[PBEsol on HSE06 geometries] 4H-silicon carbide, v_Si defect, 4H polytype, charge -3, spin 1/2, on the quasi-cubic site of Si, about Cs symmetry, nucleus: C with 4 Si at 1.87 to 1.91 Å, 3.15 Å from the atom with the most spin (remark: a mean over unlike nuclei or directions; rough, as it's sensitive to the k-mesh): isotropic ¹³C hyperfine coupling constant = -4.95 MHz, dipolar part of the ¹³C hyperfine interaction, (A∥ − A_iso)/2 = 2.52 MHz